PET-OMAD-S (machine-learned potential) gives Mg3ZnS4 in Cm a volume of 21.7 Å^3/atom.
LDA gives the (10-10) facet of wurtzite indium antimonide (t_film = 16.2 Å) an IP of 4.72 eV. Measurements on InSb (F-43m) find an ionisation energy of 4.77 eV (photothreshold).
PET-MAD-S 1.6 (machine-learned potential) predicts that the (0001) surface of beta-Si3N4 in P63/m (5.9 Å film) has an E_surf of 2.89 J m⁻². In experiments on Si3N4 (phase not stated), the mean surface energy is 1.8 J/m² (clean powder).
SCAN gives V6GaSi in Pm-3 (remark: doubtful) a D(E) averaged from about 0.4 eV below to about 0.4 eV above EF of 1.215 states/eV per atom.